First-principles data

| Formula | Symmetry | Case | Method | Mean outward shift of the defect site's first shell of neighbours [Å] | Largest shift of a host atom [Å] |
|---|---|---|---|---|---|
| LaScTa2O8 | Cm, No. 8 | neutral O-site vacancy (site 1 of 8), 24-site supercell | PBE | -0.016 | 0.770 |
| MgGeFe4O8 | F-43m, No. 216 | neutral Fe-site vacancy, 28-site supercell | PBEsol | 0.194 | 0.343 |
| SiGe | P21/m | neutral Ge vacancy (next to 3 Ge and 1 Si), under +2% of biaxial strain in the (001) plane ({110} on the underlying cubic axes), 64-atom cell | PBEsol | -0.338 | 0.378 |
| cubic Na2S | - | neutral Na-site vacancy, 48-site supercell | PBEsol | 0.175 | 0.214 |